Calculated properties

Formula & Case & Method & Remark & ¹¹⁵In quadrupolar coupling constant C_Q [MHz] \\
\hline
amorphous InGaZnO$_{4}$ quenched at 270 K/ps & In atom (bonded to 5 O at 2.05 to 2.22 Å), pristine structure from quench run 8 & r²SCAN with semicore states & such values missed their lab check, which had only other elements; a learned potential made the glass & 297 \\